Computed values

low-density amorphous InGaZnO4 (4.75 g/cm³), O atom (bonded to 2 In, 1 Ga and 1 Zn at 1.88 to 2.25 Å), defect-free, melt-quenched sample 7
functional: r2SCAN meta-GGA
remark: such values missed their lab check; a learned potential made the glass
¹⁷O quadrupolar coupling constant C_Q: -2.05 MHz
quadrupolar asymmetry parameter ηQ: 0.63